{"formula": "H1 Se1 Y1", "sg": "P-6m2", "case": "free carriers (electrons)", "xc": "r2SCAN + spin-orbit coupling", "Seebeck coefficient at 900 K (doping 1e+18 per cm³) [μV/K]": -535, "Seebeck coefficient at 900 K (doping 1e+19 per cm³) [μV/K]": -343, "Seebeck coefficient at 900 K (doping 1e+20 per cm³) [μV/K]": -196, "Seebeck coefficient at 900 K (doping 1e+21 per cm³) [μV/K]": -136}
{"formula": "Mg3WO6 (magnesium tungsten oxide)", "sg": "R-3", "case": "free carriers (electrons)", "xc": "HSE06 + spin-orbit coupling", "Seebeck coefficient at 900 K (doping 1e+18 per cm³) [μV/K]": -844, "Seebeck coefficient at 900 K (doping 1e+19 per cm³) [μV/K]": -645, "Seebeck coefficient at 900 K (doping 1e+20 per cm³) [μV/K]": -447, "Seebeck coefficient at 900 K (doping 1e+21 per cm³) [μV/K]": -247}
{"formula": "C1 F1 N1 S1 Sn1", "sg": "Pnma", "case": "free carriers (electrons)", "xc": "r2SCAN + spin-orbit coupling", "Seebeck coefficient at 900 K (doping 1e+18 per cm³) [μV/K]": -734, "Seebeck coefficient at 900 K (doping 1e+19 per cm³) [μV/K]": -536, "Seebeck coefficient at 900 K (doping 1e+20 per cm³) [μV/K]": -338, "Seebeck coefficient at 900 K (doping 1e+21 per cm³) [μV/K]": -146}
{"formula": "chalcopyrite GaAlAs2", "sg": "I-42d", "case": "electrons", "xc": "HSE06 + spin-orbit coupling", "Seebeck coefficient at 900 K (doping 1e+18 per cm³) [μV/K]": -670, "Seebeck coefficient at 900 K (doping 1e+19 per cm³) [μV/K]": -472, "Seebeck coefficient at 900 K (doping 1e+20 per cm³) [μV/K]": -282, "Seebeck coefficient at 900 K (doping 1e+21 per cm³) [μV/K]": -128}
{"formula": "Ba1 Hf1 O1 S2", "sg": "P4/mmm", "case": "free carriers (electrons)", "xc": "r2SCAN + spin-orbit coupling", "Seebeck coefficient at 900 K (doping 1e+18 per cm³) [μV/K]": -543, "Seebeck coefficient at 900 K (doping 1e+19 per cm³) [μV/K]": -346, "Seebeck coefficient at 900 K (doping 1e+20 per cm³) [μV/K]": -166}
{"formula": "Ca3In2As4 (calcium indium arsenide)", "sg": "Pnnm", "case": "hole-type charge carriers", "xc": "r2SCAN + spin-orbit coupling", "remark": "The undoped crystal's own electrons and holes change the coefficient by 10 μV/K or more up to 10¹⁸ per cm³ at 900 K, and the second set's often at heavier doping and lower temperature too. Those values hang on the gap, and on giving electrons and holes the same relaxation time. r2SCAN usually makes a gap too narrow. HSE06 gives these bands a gap of 0.82 eV", "Seebeck coefficient at 900 K (doping 1e+18 per cm³) [μV/K]": 287, "Seebeck coefficient at 900 K (doping 1e+19 per cm³) [μV/K]": 345, "Seebeck coefficient at 900 K (doping 1e+20 per cm³) [μV/K]": 182, "Seebeck coefficient at 900 K (doping 1e+21 per cm³) [μV/K]": 86}
{"formula": "As3 Ge1 Si2", "sg": "C2/m", "case": "hole-type charge carriers", "xc": "HSE06 + spin-orbit coupling", "Seebeck coefficient at 900 K (doping 1e+18 per cm³) [μV/K]": 614, "Seebeck coefficient at 900 K (doping 1e+19 per cm³) [μV/K]": 422, "Seebeck coefficient at 900 K (doping 1e+20 per cm³) [μV/K]": 224, "Seebeck coefficient at 900 K (doping 1e+21 per cm³) [μV/K]": 53}
{"formula": "S4 Si1 Sn1 Sr1", "sg": "P2_1/m", "case": "hole-type charge carriers", "xc": "HSE06 + spin-orbit coupling", "Seebeck coefficient at 900 K (doping 1e+18 per cm³) [μV/K]": 723, "Seebeck coefficient at 900 K (doping 1e+19 per cm³) [μV/K]": 525, "Seebeck coefficient at 900 K (doping 1e+20 per cm³) [μV/K]": 330, "Seebeck coefficient at 900 K (doping 1e+21 per cm³) [μV/K]": 153}
{"formula": "MgPt3O6", "sg": "Cmmm", "case": "electrons", "xc": "HSE06 + spin-orbit coupling", "Seebeck coefficient at 900 K (doping 1e+18 per cm³) [μV/K]": -332, "Seebeck coefficient at 900 K (doping 1e+19 per cm³) [μV/K]": -600, "Seebeck coefficient at 900 K (doping 1e+20 per cm³) [μV/K]": -410, "Seebeck coefficient at 900 K (doping 1e+21 per cm³) [μV/K]": -216}
{"formula": "Li2Si (lithium silicide)", "sg": "R-3m", "case": "hole-type charge carriers", "xc": "HSE06 + spin-orbit coupling", "Seebeck coefficient at 900 K (doping 1e+18 per cm³) [μV/K]": -7, "Seebeck coefficient at 900 K (doping 1e+19 per cm³) [μV/K]": -7, "Seebeck coefficient at 900 K (doping 1e+20 per cm³) [μV/K]": -7, "Seebeck coefficient at 900 K (doping 1e+21 per cm³) [μV/K]": -9}
{"formula": "SrErCuS3 (strontium erbium copper sulfide)", "sg": "Cmcm", "case": "hole-type charge carriers", "xc": "HSE", "Seebeck coefficient at 900 K (doping 1e+18 per cm³) [μV/K]": 715, "Seebeck coefficient at 900 K (doping 1e+19 per cm³) [μV/K]": 517, "Seebeck coefficient at 900 K (doping 1e+20 per cm³) [μV/K]": 322, "Seebeck coefficient at 900 K (doping 1e+21 per cm³) [μV/K]": 144}
{"formula": "CaAg2MgF6", "sg": "P21/c", "case": "electrons", "xc": "r2SCAN + spin-orbit coupling", "Seebeck coefficient at 900 K (doping 1e+18 per cm³) [μV/K]": -552, "Seebeck coefficient at 900 K (doping 1e+19 per cm³) [μV/K]": -355, "Seebeck coefficient at 900 K (doping 1e+20 per cm³) [μV/K]": -170}